Simulation summary

Compound, Space group, Case, Method, Remark, Average electron effective mass [m_e], experiment
GaAlO3, "R3c, rhombohedral", (0001)-plane biaxial strain: +3.6%, LDA, -, 0.32, -
In3GaP4, R3m, +3% uniaxial strain along [0001], r2SCAN, -, 0.08, -
TiO2(B), C2/m, +2.4% uniaxial strain along [010], PBEsol, -, 2.32, "unstrained TiO2 (anatase, I41/amd): electron mass = 1 m_e (single crystal)"
ordered Mg0.5Cd0.5SnP2, "I-4, tetragonal", (001)-plane biaxial strain: +2%, PBEsol, -, 0.08, -
hafnium silicate, "P2_1, monoclinic", -3% biaxial (001) strain at constant perpendicular cell length, PBEsol, -, 0.65, -
ordered SnGePI0.5Br0.5, -, "two-dimensional (2D) nanosheet, ε_biax = +1.5% in plane", PBE, doubtful, 0.38, -
ordered Sn1.5Ge1.5N4, "Imm2, orthorhombic", -, PBE, doubtful: the gap is so narrow that the bands may be inverted, 0.10, -
Ti5SiN8, "F-43m, cubic", (001)-plane biaxial strain: -1%, r2SCAN, -, 0.31, -
4H-silicon carbide, -, (0001)-plane biaxial strain: -1%, GFN1-xTB (tight binding), -, 0.53, "unstrained SiC (4H, P63mc): electron mass = 0.36 m_e (300 K)"
HgZnS2, P3m1, -, PBE+D3(BJ), -, 0.08, -
ordered Ge0.75Si0.25O2, "R-3, rhombohedral", -, PBE+D3, -, 0.20, -
BaSrTiPbO6, Pmm2, +2.4% biaxial strain in the (001) plane, PBE, -, 0.57, -